crystal & space group & system & experiment & theory & remark & result \\
\hline
V$_2$TaTiGe$_2$ & P4mm, no. 99 & - & - & SevenNet-0 (machine-learned potential) & - & formation energy from the elements -0.5 eV atom⁻¹ \\
NbLa$_2$LiO$_6$ & P2$_1$/c, no. 14 & (001)-plane biaxial strain: +1% & - & r2SCAN & without LO-TO splitting & ω$_{max}$(Γ) 711 cm-1 \\
InTa$_2$C & R3m, no. 160 & - & - & HSE06 & - & lowest ω$_{opt}$(Γ) (< 0 if imaginary) 81.57 cm-1 \\
Nb3W5 & I-4m2 & - & - & PBEsol & - & volume 16 Å³/atom \\
Ga$_3$InY$_4$Se$_2$ & Pm, no. 6 & - & - & PET-OMAD-S (machine-learned potential) & - & formation energy from the elements -1.1 eV atom⁻¹ \\
In$_2$SnS$_2$Te$_2$ & R3m, no. 160 & - & - & rVV10 & without LO-TO splitting & ω$_{max}$(Γ) 195 cm-1 \\
CuRh$_2$Ta & Fm$\bar{3}$m, no. 225 & - & - & optB86b-vdW & - & formation energy from the elements -0.4 eV atom⁻¹ \\
ZnAgPd$_2$ & P4/mmm, no. 123 & - & - & PBEsol & - & incompressibility 159 GPa \\
LiRbSe & P4/nmm, no. 129 & - & - & PET-OMAD-S (machine-learned potential) & - & volume 26 Å³/atom \\
Y2BiO2 & I4/mmm & +2.4% biaxial strain in the (100) plane & - & rev-vdW-DF2 & without LO-TO splitting & ω$_{max}$(Γ) 513 cm-1 \\
lithium hydrosulfide & Ama2, no. 40 & - & - & HSE06 & - & lowest ω$_{opt}$(Γ) (< 0 if imaginary) 133.8 cm-1 \\
barium metatantalate & P$\bar{3}$1m, no. 162 & (0001)-plane biaxial strain: +1.6% & unstrained BaTa2O6 (orthorhombic): band gap = 4.1 eV & DD-r2SCANH & - & calculated E$_{gap}$ 6.7 eV \\